First-principles data

| Crystal | Space group | Functional | Result |
|---|---|---|---|
| PbSiGe16C2 | No. 6 | DFT (PBEsol) | mean distance from Si to its 4 nearest neighbours 2.379 Å; mean distance from Pb to its 4 nearest neighbours 2.647 Å |
| Zn4SiGe3O12 | Cm | DFT (r2SCAN) | mean distance from Si to its 4 nearest neighbours 1.632 Å; mean distance from Ge to its 4 nearest neighbours 1.747 Å |
| Sn2Si3GeSe12 | P1 | hybrid DFT (HSE06) | mean distance from Si to its 4 nearest neighbours 2.281 Å |
| ordered Si0.375Ge0.625 | No. 8 | DFT (r2SCAN) | mean distance from Si to its 4 nearest neighbours 2.405 Å; mean distance from Ge to its 4 nearest neighbours 2.419 Å |